Relaxed structures from a DFT study of interstitial Li at the P core of the 30° Shockley partial in GaP (F-43m)

They can include metastable forms and reference structures, such as a clean host or a free molecule. Learned potentials proposed many of the starting structures, and made any amorphous part.

The defect in the dipole's cell (Ga288LiP288, charge -3), relaxed in r2SCAN:
577
Lattice="20.6184 -18.908 0.9328 19.5518 18.908 -0.8187 0 0 15.4207" pbc="T T T"
P 12.017 9.044 -0.34
Ga 27.631 9.861 -0.276
P 16.537 5.896 -0.174
Ga 25.446 6.688 -0.197
P 18.745 9.037 -0.154
P 25.42 9.042 -0.199
Ga 14.259 9.823 -0.221
P 14.284 12.19 -0.195
Ga 16.59 3.534 -0.11
Ga 23.29 3.537 -0.093
P 23.229 5.895 -0.145
Ga 18.765 6.677 -0.143
Ga 20.973 9.825 -0.147
P 20.98 12.183 -0.112
Ga 16.527 12.97 -0.122
Ga 23.207 12.982 -0.137
P 23.241 15.334 -0.061
Ga 14.558 0.383 0.043
P 16.585 15.33 -0.038
Ga 18.828 16.132 -0.009
P 12.392 -0.42 0.133
Ga 12.45 -2.777 0.247
Ga 25.826 -2.747 0.229
P 28.169 -6.673 0.392
Ga 10.307 -5.958 0.419
P 10.29 -3.642 0.431
P 30.424 -3.448 0.389
Ga 30.408 -5.837 0.483
P 8.077 -6.712 0.577
Ga 5.913 -2.749 0.724
Ga 32.692 -2.701 0.828
Ga 3.846 0.381 0.944
P 6.012 -0.408 0.996
P 39.603 -0.408 1.075
Ga 37.417 0.398 1.126
P 32.864 -0.354 1.231
P 4.078 2.752 1.185
Ga 6.366 3.485 1.307
Ga 33.166 3.606 1.441
P 6.399 5.873 1.359
P 33.204 5.953 1.472
Ga 8.648 6.647 1.513
P 30.952 2.889 1.608
Ga 28.762 6.741 1.607
P 28.749 9.081 1.626
Ga 10.894 9.856 1.562
P 10.977 2.671 1.651
Ga 13.191 3.507 1.738
P 13.162 5.883 1.662
P 26.563 5.907 1.722
Ga 15.394 6.672 1.739
P 15.387 9.038 1.719
Ga 24.307 9.827 1.738
P 9.061 -0.564 1.769
P 17.733 2.749 1.836
P 24.408 2.75 1.838
Ga 19.949 3.533 1.846
Ga 26.615 3.547 1.775
P 19.89 5.892 1.792
Ga 22.112 6.679 1.783
P 22.085 9.035 1.775
Ga 17.622 9.822 1.771
P 17.638 12.183 1.806
P 24.303 12.177 1.773
Ga 19.872 12.974 1.825
P 28.885 -0.39 1.881
Ga 24.534 0.391 1.935
P 19.917 15.333 1.907
Ga 22.151 16.138 1.889
P 15.681 -0.401 1.984
P 22.325 -0.403 1.97
Ga 11.157 0.301 2.021
Ga 17.872 0.39 1.965
P 18.006 -16.141 2.127
Ga 20.237 -15.347 2.103
P 20.236 -3.544 2.1
Ga 15.772 -2.759 2.104
Ga 22.457 -2.761 2.107
P 20.3 -12.984 2.172
Ga 15.868 -12.179 2.22
Ga 22.537 -12.203 2.192
P 15.872 -9.825 2.236
P 22.554 -9.837 2.21
Ga 18.092 -9.043 2.2
P 18.07 -6.685 2.177
P 24.781 -6.696 2.225
Ga 13.615 -5.91 2.231
Ga 20.292 -5.903 2.169
P 13.577 -3.56 2.172
P 26.973 -3.537 2.198
Ga 29.203 -2.709 2.239
Ga 30.937 0.631 2.24
Ga 11.427 -9.071 2.336
Ga 24.794 -9.063 2.262
P 11.417 -6.737 2.33
Ga 27.016 -5.901 2.293
P 29.282 -9.87 2.399
P 31.532 -6.667 2.445
Ga 9.181 -2.773 2.36
Ga 6.968 -5.927 2.529
P 6.979 -3.597 2.61
Ga 33.784 -5.911 2.655
P 33.835 -3.548 2.738
Ga 36.102 -2.777 2.832
P 2.704 -0.402 2.852
Ga 0.523 0.399 2.915
P 36.325 -0.418 3.039
Ga 7.341 0.294 3.027
Ga 34.138 0.363 3.132
P 7.51 2.689 3.249
P 34.247 2.753 3.327
Ga 32.1 6.734 3.417
Ga 9.782 3.434 3.51
Ga 29.887 3.704 3.546
P 9.78 5.837 3.471
P 29.861 6.025 3.536
P 12.018 9.046 3.515
Ga 12.011 6.661 3.563
Ga 14.258 9.828 3.634
Ga 27.637 9.847 3.575
P 14.365 2.739 3.697
P 27.728 2.761 3.696
Ga 16.585 3.53 3.743
P 16.534 5.893 3.68
P 23.232 5.894 3.709
Ga 18.763 6.675 3.712
Ga 25.449 6.69 3.656
P 18.744 9.035 3.7
P 25.421 9.043 3.654
Ga 20.972 9.824 3.707
P 14.279 12.198 3.662
P 20.979 12.181 3.742
Ga 16.523 12.973 3.737
Ga 23.205 12.979 3.715
Ga 27.801 0.378 3.824
P 21.077 2.746 3.784
Ga 23.289 3.535 3.761
P 16.574 15.334 3.828
P 23.237 15.331 3.792
Ga 18.818 16.134 3.85
P 19 -0.399 3.902
P 25.607 -0.404 3.901
Ga 14.528 0.378 3.884
Ga 21.204 0.387 3.887
P 21.334 -16.14 4.024
Ga 23.589 -15.356 4.045
P 16.899 -3.545 4.037
Ga 19.108 -2.757 4.016
P 12.352 -0.421 3.951
Ga 16.905 -15.348 4.07
P 16.966 -12.983 4.133
P 23.649 -12.988 4.121
Ga 19.191 -12.197 4.106
P 19.204 -9.834 4.126
Ga 21.434 -9.053 4.133
P 21.415 -6.691 4.106
Ga 16.95 -5.9 4.103
Ga 23.646 -5.912 4.136
P 23.59 -3.552 4.058
Ga 12.442 -2.773 4.093
Ga 25.817 -2.755 4.092
Ga 25.902 -12.226 4.204
P 12.546 -9.835 4.249
P 25.922 -9.848 4.205
Ga 14.759 -9.041 4.172
P 14.738 -6.691 4.152
P 28.172 -6.671 4.247
P 30.437 -3.445 4.24
Ga 28.164 -9.055 4.302
Ga 10.301 -5.948 4.262
Ga 30.412 -5.836 4.336
P 10.275 -3.625 4.254
P 8.079 -6.722 4.427
Ga 5.909 -2.758 4.57
Ga 32.727 -2.733 4.672
Ga 31.003 0.629 4.722
P 5.998 -0.412 4.824
Ga 3.839 0.391 4.786
P 39.575 -0.405 4.945
Ga 37.379 0.397 5.009
P 4.08 2.757 5.036
P 33.048 -0.411 5.077
Ga 6.37 3.491 5.148
P 6.398 5.877 5.211
Ga 33.186 3.611 5.274
P 33.212 5.957 5.324
P 30.987 2.874 5.425
Ga 8.649 6.648 5.364
Ga 10.894 9.857 5.417
P 10.977 2.68 5.5
P 13.162 5.884 5.516
Ga 28.758 6.747 5.489
P 28.747 9.085 5.493
P 9.048 -0.544 5.615
Ga 13.193 3.51 5.589
Ga 26.608 3.55 5.612
P 19.89 5.891 5.646
P 26.559 5.91 5.578
Ga 15.395 6.672 5.592
Ga 22.112 6.677 5.636
P 15.387 9.038 5.572
P 22.085 9.033 5.63
Ga 17.622 9.819 5.625
Ga 24.307 9.825 5.592
P 24.302 12.175 5.626
P 29.061 -0.34 5.727
P 17.731 2.748 5.689
P 24.402 2.75 5.694
Ga 19.949 3.531 5.701
P 17.639 12.18 5.659
Ga 19.872 12.973 5.678
Ga 22.149 16.138 5.737
P 15.673 -0.402 5.824
P 22.306 -0.406 5.837
Ga 11.152 0.313 5.846
Ga 17.869 0.389 5.813
Ga 24.505 0.39 5.814
P 19.917 15.331 5.758
P 17.997 -16.141 5.986
Ga 20.231 -15.348 5.961
P 20.298 -12.983 6.029
Ga 22.536 -12.201 6.048
P 18.07 -6.685 6.034
Ga 20.291 -5.904 6.026
P 13.575 -3.561 6.017
P 20.234 -3.546 5.958
Ga 15.771 -2.759 5.955
Ga 22.453 -2.763 5.965
Ga 15.873 -12.176 6.073
P 15.874 -9.823 6.092
P 22.556 -9.835 6.065
Ga 24.796 -9.058 6.118
Ga 18.094 -9.042 6.057
P 24.788 -6.688 6.08
Ga 13.616 -5.912 6.083
Ga 27.026 -5.889 6.147
P 26.995 -3.52 6.051
Ga 29.232 -2.677 6.088
Ga 11.427 -9.072 6.189
P 11.416 -6.737 6.172
Ga 9.168 -2.769 6.173
P 29.282 -9.87 6.254
P 31.53 -6.666 6.302
Ga 6.968 -5.932 6.375
Ga 33.78 -5.909 6.519
P 6.975 -3.601 6.457
P 33.823 -3.545 6.616
Ga 36.085 -2.766 6.698
P 2.715 -0.402 6.7
Ga 7.269 0.307 6.808
Ga 0.536 0.399 6.763
P 36.256 -0.401 6.929
Ga 34.051 0.423 7.049
P 7.497 2.691 7.094
P 34.234 2.788 7.193
P 9.777 5.837 7.324
Ga 32.097 6.722 7.272
Ga 9.772 3.435 7.352
Ga 29.893 3.598 7.382
P 29.877 5.953 7.383
Ga 12.01 6.66 7.417
P 12.017 9.044 7.37
Ga 27.63 9.855 7.431
P 14.366 2.741 7.55
P 27.709 2.776 7.542
P 16.534 5.894 7.535
Ga 25.445 6.686 7.513
P 25.419 9.04 7.509
Ga 14.259 9.823 7.489
P 14.284 12.19 7.515
Ga 27.876 0.423 7.619
P 21.076 2.745 7.641
Ga 16.587 3.531 7.597
Ga 23.289 3.536 7.617
P 23.229 5.894 7.565
Ga 18.763 6.675 7.567
P 18.743 9.035 7.556
Ga 20.971 9.823 7.562
P 20.977 12.181 7.597
Ga 16.527 12.97 7.589
Ga 23.203 12.977 7.567
P 23.228 15.331 7.644
P 25.664 -0.392 7.729
Ga 14.537 0.382 7.729
Ga 21.188 0.386 7.749
P 16.584 15.33 7.674
Ga 18.827 16.131 7.703
P 12.362 -0.427 7.773
P 18.984 -0.4 7.76
P 21.338 -16.139 7.876
Ga 23.591 -15.355 7.896
Ga 16.904 -15.343 7.931
P 16.893 -3.545 7.893
P 23.598 -3.545 7.911
Ga 12.451 -2.778 7.94
Ga 19.104 -2.758 7.872
Ga 25.826 -2.747 7.94
P 16.965 -12.98 7.99
P 23.65 -12.987 7.976
Ga 19.191 -12.196 7.963
P 19.206 -9.833 7.982
Ga 21.436 -9.051 7.988
Ga 14.755 -9.045 8.028
P 14.733 -6.692 8.009
P 21.419 -6.688 7.961
Ga 16.946 -5.902 7.959
Ga 23.65 -5.908 7.99
Ga 25.903 -12.226 8.057
P 12.539 -9.838 8.106
P 25.922 -9.848 8.06
P 28.169 -6.673 8.103
Ga 10.302 -5.967 8.104
P 10.283 -3.644 8.056
P 30.424 -3.448 8.1
Ga 28.163 -9.056 8.156
Ga 30.408 -5.837 8.193
P 8.073 -6.719 8.279
Ga 5.897 -2.763 8.412
Ga 32.692 -2.701 8.539
Ga 3.834 0.39 8.644
P 6 -0.413 8.662
P 39.601 -0.409 8.79
Ga 37.415 0.398 8.839
P 32.863 -0.354 8.942
P 4.078 2.756 8.891
Ga 6.367 3.494 8.998
P 6.398 5.878 9.066
Ga 33.166 3.606 9.153
P 33.204 5.954 9.186
Ga 8.649 6.646 9.22
P 10.974 2.693 9.348
P 30.953 2.89 9.319
Ga 28.762 6.742 9.318
P 28.748 9.083 9.336
Ga 10.894 9.855 9.272
Ga 13.199 3.513 9.442
P 13.162 5.885 9.371
P 26.563 5.908 9.432
Ga 15.396 6.672 9.448
P 15.387 9.039 9.429
Ga 24.304 9.821 9.447
P 9.068 -0.583 9.454
P 17.728 2.748 9.545
P 24.408 2.75 9.549
Ga 26.616 3.547 9.486
P 19.888 5.89 9.502
Ga 22.11 6.676 9.493
P 22.083 9.032 9.485
Ga 17.623 9.822 9.481
P 17.639 12.183 9.517
P 24.295 12.17 9.48
Ga 19.873 12.974 9.536
P 28.885 -0.39 9.591
Ga 11.188 0.342 9.643
Ga 24.534 0.391 9.646
Ga 19.947 3.531 9.556
P 19.919 15.333 9.619
Ga 22.154 16.138 9.599
P 15.658 -0.401 9.683
P 22.325 -0.403 9.682
Ga 17.859 0.389 9.672
P 18.006 -16.141 9.838
Ga 20.236 -15.347 9.814
P 20.236 -3.544 9.811
Ga 15.769 -2.759 9.812
Ga 22.457 -2.761 9.818
P 20.3 -12.984 9.883
Ga 15.869 -12.179 9.931
Ga 22.537 -12.203 9.903
P 15.872 -9.824 9.948
P 22.554 -9.837 9.921
Ga 18.093 -9.043 9.911
P 18.071 -6.685 9.888
P 24.782 -6.695 9.936
Ga 13.613 -5.909 9.939
Ga 20.293 -5.904 9.88
P 13.569 -3.556 9.874
P 26.973 -3.537 9.909
Ga 9.142 -2.873 9.947
Ga 11.423 -9.061 10.046
Ga 24.793 -9.062 9.973
P 11.407 -6.719 10.034
Ga 27.016 -5.901 10.004
Ga 29.204 -2.709 9.95
Ga 30.937 0.632 9.952
P 29.283 -9.871 10.11
P 31.532 -6.668 10.156
Ga 6.96 -5.948 10.23
P 6.951 -3.616 10.304
Ga 33.784 -5.912 10.365
P 33.835 -3.548 10.449
Ga 36.102 -2.778 10.544
P 2.715 -0.402 10.562
Ga 7.26 0.315 10.63
Ga 0.529 0.398 10.627
P 36.324 -0.419 10.751
Ga 34.137 0.362 10.844
P 7.503 2.689 10.941
P 34.248 2.752 11.038
Ga 32.098 6.739 11.127
Ga 9.78 3.428 11.22
P 9.779 5.831 11.182
P 29.861 6.028 11.247
P 12.017 9.044 11.226
Ga 29.887 3.705 11.257
Ga 12.012 6.659 11.275
Ga 14.258 9.827 11.345
Ga 27.637 9.847 11.286
P 14.363 2.747 11.409
P 27.729 2.762 11.406
P 16.534 5.894 11.391
P 23.233 5.894 11.419
Ga 18.764 6.675 11.423
Ga 25.449 6.691 11.366
P 18.745 9.036 11.411
P 25.421 9.044 11.364
Ga 20.973 9.824 11.418
P 14.279 12.197 11.373
Ga 16.524 12.973 11.448
Ga 23.209 12.979 11.427
Ga 27.801 0.379 11.534
P 21.076 2.746 11.494
Ga 16.589 3.532 11.454
Ga 23.288 3.535 11.471
P 20.981 12.183 11.453
P 16.576 15.334 11.539
P 23.248 15.334 11.501
Li 9.919 -1.044 11.602
P 18.993 -0.399 11.609
P 25.607 -0.403 11.611
Ga 14.54 0.394 11.596
Ga 21.2 0.387 11.596
Ga 18.821 16.133 11.562
P 21.336 -16.14 11.734
P 16.895 -3.543 11.746
Ga 19.106 -2.757 11.725
P 12.34 -0.401 11.672
Ga 23.59 -15.356 11.754
Ga 16.905 -15.349 11.782
P 16.966 -12.984 11.843
P 23.649 -12.988 11.831
Ga 19.192 -12.198 11.818
P 19.205 -9.835 11.837
Ga 21.434 -9.053 11.844
P 21.416 -6.691 11.817
Ga 16.949 -5.9 11.812
Ga 23.647 -5.913 11.847
P 23.591 -3.552 11.769
Ga 12.455 -2.782 11.805
Ga 25.818 -2.755 11.803
Ga 25.902 -12.224 11.912
P 25.922 -9.847 11.915
Ga 14.758 -9.039 11.882
P 14.735 -6.687 11.862
P 12.542 -9.826 11.959
Ga 28.165 -9.056 12.012
P 28.172 -6.672 11.957
Ga 10.291 -5.947 11.971
Ga 30.412 -5.836 12.046
P 10.25 -3.6 11.954
P 30.437 -3.446 11.95
P 8.071 -6.718 12.138
Ga 5.923 -2.756 12.288
Ga 32.727 -2.733 12.382
Ga 31.002 0.629 12.433
P 6.032 -0.405 12.507
Ga 3.857 0.387 12.496
P 39.579 -0.405 12.656
Ga 37.382 0.396 12.719
P 4.081 2.755 12.745
P 33.047 -0.412 12.788
Ga 6.366 3.494 12.853
P 6.399 5.877 12.917
Ga 33.185 3.612 12.984
P 33.211 5.958 13.032
P 30.987 2.874 13.135
Ga 8.65 6.644 13.077
Ga 10.894 9.855 13.128
P 10.982 2.695 13.222
P 13.164 5.889 13.23
Ga 28.758 6.75 13.2
P 28.746 9.09 13.205
Ga 13.203 3.518 13.31
Ga 26.608 3.552 13.322
P 26.559 5.912 13.289
Ga 15.398 6.674 13.305
Ga 22.113 6.678 13.347
P 15.388 9.04 13.283
P 22.086 9.035 13.341
Ga 17.624 9.821 13.336
Ga 24.308 9.826 13.305
P 24.303 12.177 13.34
P 29.06 -0.339 13.438
P 17.731 2.749 13.4
P 24.402 2.751 13.404
Ga 19.95 3.532 13.412
P 19.891 5.892 13.357
P 17.642 12.182 13.37
Ga 19.875 12.974 13.39
P 15.667 -0.399 13.538
P 22.305 -0.406 13.545
Ga 17.867 0.39 13.521
Ga 24.504 0.391 13.523
P 19.925 15.332 13.469
Ga 22.16 16.139 13.453
P 9.103 -0.533 13.647
P 17.999 -16.142 13.696
Ga 20.233 -15.349 13.672
P 20.299 -12.984 13.739
P 18.069 -6.685 13.743
Ga 20.291 -5.904 13.735
P 13.57 -3.557 13.736
P 20.232 -3.545 13.666
Ga 15.768 -2.758 13.665
Ga 22.452 -2.763 13.674
Ga 11.213 0.363 13.665
Ga 15.873 -12.176 13.782
Ga 22.537 -12.203 13.759
P 15.873 -9.822 13.801
P 22.557 -9.836 13.776
Ga 24.797 -9.059 13.829
Ga 18.093 -9.042 13.766
P 24.789 -6.689 13.791
Ga 13.614 -5.91 13.794
P 26.995 -3.52 13.762
Ga 29.232 -2.677 13.798
Ga 11.423 -9.059 13.899
P 11.408 -6.718 13.888
Ga 27.026 -5.889 13.857
P 29.283 -9.873 13.965
P 31.53 -6.667 14.013
Ga 9.184 -2.805 13.978
Ga 6.968 -5.931 14.095
Ga 33.78 -5.91 14.23
P 6.976 -3.598 14.179
P 33.823 -3.545 14.326
Ga 36.086 -2.766 14.408
P 2.73 -0.402 14.411
Ga 7.18 0.347 14.539
Ga 0.546 0.398 14.47
P 36.256 -0.401 14.638
Ga 34.051 0.423 14.759
P 7.491 2.708 14.804
P 34.234 2.789 14.901
P 9.776 5.834 15.039
Ga 32.096 6.723 14.979
Ga 9.779 3.43 15.089
Ga 29.893 3.598 15.092
P 29.877 5.953 15.093
Ga 12.01 6.659 15.133
Ga 27.875 0.423 15.329
P 14.371 2.742 15.267
P 27.709 2.776 15.252
P 25.663 -0.392 15.438
P 21.077 2.746 15.351
P 18.986 -0.4 15.467
Ga 21.189 0.386 15.457
P 21.341 -16.141 15.587
Ga 23.595 -15.358 15.612
Ga 16.905 -15.343 15.641
P 16.893 -3.544 15.601
P 23.597 -3.546 15.621
Ga 19.103 -2.758 15.58
P 16.965 -12.979 15.699
P 23.651 -12.99 15.686
Ga 19.191 -12.196 15.673
P 19.206 -9.833 15.692
Ga 21.435 -9.051 15.698
Ga 14.755 -9.045 15.737
P 14.732 -6.692 15.718
P 21.419 -6.688 15.671
Ga 16.945 -5.901 15.667
Ga 23.65 -5.908 15.7
Ga 25.905 -12.232 15.77
P 25.923 -9.852 15.77
P 12.539 -9.838 15.811
Ga 28.163 -9.057 15.867
